Calculated properties

Task: estimate the HSE12 result for rhombohedral GaO6ScZn3 in #160.
Answer: theoretical max. energy gap near EF 3.914 eV and theoretical HOMO-LUMO energy gap ΔEHL 3.914 eV

Q: What does r2SCAN meta-GGA give for a Ge atom occupying an In lattice site in monoclinic InN3Sc2 in #10 (1 in every 4 substituted)?
A: The unit-cell parameter a is 5.574 angstrom, the cell length b is 3.197 angstrom, the unit-cell edge length c is 7.830 angstrom, the average distance from the impurity site to the 6 nearest atoms is 2.205 angstrom and the volume change per atom is -1.552 %.

Q: What does r2SCAN meta-GGA give for In2Al4P5As in P3m1?
A: The E_f is -0.57 eV per atom.

Task: estimate the r2SCAN meta-GGA result for Ni substituting for Al in Pt3Al in I4/mcm (12.5% Ni).
Answer: near-Fermi-level density of states (DOS, window half-width ≈ 0.4 eV) 0.770 states/eV per atom